According to r2SCAN, Ag₂SiTe₄Zn (I4̄2m) has a theoretical density of 5.678 g cm⁻³, an average nearest-neighbour interatomic distance of 2.622 angstrom, a unit cell dimension a of 6.085 angstrom, a c-axis length of 12.95 angstrom and an average of the 4 shortest interatomic distances from the Zn site of 2.698 angstrom.
At the PBEsol level, Cu₂Ga₃ (P3̄m1) (uniaxial [0001] strain of +2.25%, laterally clamped) shows a mean density of states in a window of roughly ±0.2 eV centred on EF of 0.371 states/eV per atom, an elastic strain energy of 3.635 meV atom⁻¹ and a uniaxial stress (tension positive) of 3.119 GPa.
According to r2SCAN+rVV10, MnTe₄Ti (P3̄m1) (shear strain of +0.75% between the [112̄0] and [0001] directions) has a lowest ω_opt(Γ) (< 0 if imaginary) of 21.11 cm-1.
At the HSE06 level, AlMgRh₂ (P4/mmm) shows a formation energy per atom of -1.07 eV atom⁻¹.